Sr2ZrSnO6 (P4/m), (001)-plane biaxial strain: +1% | DFT-PBEsol | mean electron mass: 0.44 m_e
ordered Hf0.5Zr0.25Ti0.25Se2 (I-4) | DFT-PBE (remark: doubtful: the gap is so narrow that the bands may be inverted) | mean electron mass: 1.30 m_e